formula; case; functional; remark; Hf 4f7/2 core ionization energy (relative to the vacuum level of the surface with no adsorbate, calibrated using one experimental peak) [eV]
bare (10-10)-oriented β-Si₃N₄ surface; "Hf atom (in C6H17HfN3; bonded to 3 N, and to 2 N of the surface) of reacted Hf(NMe2)4 (split into C6H17HfN3 (on N and Si), H (on N) and C2H6N (on Si)), coverage 0.76 per nm²"; r2SCAN ΔSCF on r2SCAN+rVV10 geometries; "its lab check passed, but had no case like this; its calibration, in a metal, may not carry over; other products may be lower; less sure, as electrons probably drifted into a level that the hole pulls down; less sure for a transition metal in a compound"; 22.08